r2SCAN ΔSCF run on a-In–Ga–Zn–O with cation ratio In:Ga:Zn = 2:3:1, In atom (with a share of the trapped electrons; neighbours O at 2.15, 2.17, 2.18, 2.22 and 2.31 Å; nearest metal Ga at 2.84 Å; 2.53 Å from the defect) at an O vacancy holding one H (charge -1; as H on metal; the missing O was bonded to 1 In and 2 Ga; nearest metals Ga at 1.6 Å, Ga at 2.2 Å, In at 2.5 Å, Ga at 2.7 Å and Ga at 3.5 Å) (remark: not checked against measurements; a learned potential made the glass; it may ionize in a larger cell; metals trap two of the electrons, and in HSE06 such forms are almost never as stable as charge +1; without the cell's charged background, about 0.2 eV higher per unit of positive charge) finished: In 3d XPS binding energy shift vs. the mean over In atoms in the defect-free film = -0.12 eV
PBEsol run on magnesium- and titanium-codoped wurtzite Al0.67Sc0.33N, with 4.17% and 4.17% of cation sites occupied, respectively, unstressed, disorder represented by a single Al28Sc16Ti2Mg2N48 quasirandom cell finished: longitudinal sound velocity v_33^D = 8.15 km/s
RPBE//rev-vdW-DF2 run on reaction TiCp(NH)Cl* → Ti(HCl)CpN* on N/Ti-terminated TiN(100) (remark: this method puts whole depositions too far uphill) finished: reaction energy with each species adsorbed separately = 5.63 eV
PBEsol run on α-cristobalite SiO2(101) slab bearing 4.9 single silanols (≡Si-OH) per square nanometer of surface, band of the bend of OH bonded to Ga and Si (one mode per cell) at the reacting site after the step O-H* + GaMe3 → O-GaMe2* + CH4, 1.6 nm² supercell (remark: not checked against measurements; the product may have lower forms) finished: out-of-plane IR intensity per cell = 60 km/mol
HSE06 (relaxed in HSE06) run on substitutional Cl on the O site in amorphous Ga-Zn-O (Ga:Zn = 1:5), on O site, pre-defect bond distances 1.84 Å to Ga and 1.96/2.06/2.15 Å to Zn (remark: a learned potential made the glass; not checked against measurements; one site in one model) finished: energy of the oxygen vacancy filling reaction with half a molecule of Cl2 (defect charge 0 unfilled and +1 filled, Fermi level at the conduction band minimum, negative if favoured) = -1.46 eV, energy of the oxygen vacancy filling reaction with half a molecule of Cl2 (defect charge +2 unfilled and +1 filled, Fermi level at the conduction band minimum, negative if favoured) = -3.21 eV
LC-ωPBE-D3(BJ)/SMD//B3LYP-D4 run on aqueous-phase Ge–O bond scission by HF + H3O⁺ in the GeO2 model cluster GeCl2(OH)-OGeH3, associative mechanism, 3 additional explicit waters, preformed etchant complex at 1 mol/L (remark: this method missed its lab check; no saddle was found, so a constrained structure stands in for it) finished: Gibbs energy ΔG of the Ge–O bond-breaking transition state TS3 at 25 °C referenced to infinitely separated reactants = 30.9 kJ/mol
PBEsol + non-self-consistent spin-orbit coupling on rescaled r2SCAN geometries run on tungsten carbide (P-6m2), unsupported (10-10) film with a thickness of 1.77 nm, made, asymmetric slab of 14 atomic layers, C-terminated top surface, T = 300 K, transport along [0001] (remark: not checked against measurements; functionals differ widely on its moments) finished: G_ball/W = 11.2 G₀/nm, ballistic Landauer conductance per cross-sectional area G/A = 0.495 ×10¹⁵ S/m², specific ballistic conductance (G/A) divided by its bulk value = 2.07, ratio of electrical conductivity to that of the bulk for a common constant relaxation time = 1.61
HSE06//r2SCAN+rVV10 run on initially bare MgO(100), after adsorbing 5.7 HF per nm², removal of one surface atom as MgF2(g), 1.41 nm² cell (remark: not checked against measurements; a rebuilt layer, which a real surface needn't reach; an upper bound) finished: lowest removal energy found among the sites, with any ligands supplied by the surface = 5.74 eV
B2GP-PLYP-D3(BJ)//ωB97X-D3(BJ) run on gas-phase ion-pair formation e⁻ + AlMe(OtBu) → AlMe⁺ + OtBu⁻ + e⁻ (remark: not checked against measurements) finished: thermodynamic threshold (T = 0 K) = 9.38 eV
r2SCAN + T-matrix and Boltzmann transport run on β-silicon nitride, erbium at the silicon position (ErSi), -1 charge state, 1 × 10²⁰ defects per cm³, excluding phonon scattering by free carriers (remark: this method missed its lab check on dopants that give free carriers; the defect's scattering is probably a little low; this method makes the pure crystal's conductivity far too high) finished: κ_lat perpendicular to c at 300 K = 37.9 W/mK, phonon thermal conductivity parallel to the c-axis at T = 300 K = 71.4 W/mK
HISS run on V_Ga–H complex near the a-HfO2/a-InGa3Zn2O8 interface, in the amorphous InGa3Zn2O8, 3.0 Å away from interface 1 (remark: one site in one model; a metastable level in HSE06; the passivant doesn't stay bonded at the defect; the defect moves or rebonds away from this site; includes a wider rearrangement of the stack; the same calculation in HSE06 missed its lab check) finished: +3/+2 CTL referenced to the VBM of amorphous InGa3Zn2O8 = 1.72 eV
ωB97X-D3(BJ) run on TiCl4···HCOOH precursor complex on the gas-phase protolysis pathway to Ti(HCOO)Cl3 + HCl, calculated as a singlet finished: r_H–Cl (bond formed during the reaction) = 2.11 angstrom, Mayer bond order (MBO) of the H–Cl bond created during the reaction = 0.14
LAK + Boltzmann transport with a constant mean free path run on Ta6Ga5 (P63/mmc), r2SCAN structure (remark: the same calculation in r2SCAN missed its lab check) finished: Hall carrier concentration n_H at 295 K (from the magnitude of the mean R_H) = 0.890 ×10²² cm⁻³, μ_H/λ at 295 K (mean free path λ in nm) = 3.28 cm² V⁻¹ s⁻¹
PBEsol run on tetragonal polymorph of Hf0.5Zr0.5O2 (P42/nmc) with cerium replacing 3.12% of the host cations, unstressed, disorder represented by a single Zr16Hf15CeO64 quasirandom cell finished: smallest of the three pseudocubic lattice parameters = 5.068 angstrom, intermediate pseudo-cubic cell parameter = 5.069 angstrom, pseudocubic long-axis length = 5.181 angstrom
r²SCAN run on Mg-substituted polar orthorhombic ZrO2 with Mg on 3.12% of cation sites and 1.56% of the O sites vacant to compensate it, on a (001) polar-phase template at -3% epitaxial strain, in its own energetically favored orientation, one Zr31MgO63 quasirandom configuration (remark: not checked against measurements) finished: smallest of the three pseudocubic lattice parameters = 4.918 angstrom, intermediate pseudo-cubic cell parameter = 5.119 angstrom, pseudocubic long-axis length = 5.336 angstrom
rev-vdW-DF2//r2SCAN+rVV10 run on bare (111) facet of bixbyite-structured Y2O3, reaction Y* + HfCl4(g) → [1 Hf in Y's place, with 1 Cl adsorbed]* + YCl3(g) at a top Y atom (originally bonded to 5 O), surface unit cell of 1.94 nm² (remark: not checked against measurements) finished: energy of reaction for the conversion = -1.72 eV